DFT results

Crystal, Case, Functional, Isotropic component of the boron-11 hyperfine interaction [MHz], Axial part b of the boron-11 hyperfine tensor (where A∥ = a + 2b) [MHz], Nuclear quadrupole coupling constant of ¹¹B [MHz], N↑ − N↓ in the atom's Voronoi cell [electrons]
cubic boron nitride, "Ni replacing B, charge -1, spin 1, about Cs symmetry, nucleus: B with 4 N at 1.50 to 1.59 Å, 2.54 Å from the atom with the most spin, mean of 2 alike", DD-PBE0 on HSE06 geometries, 3.06, 1.25, -0.60, 0.007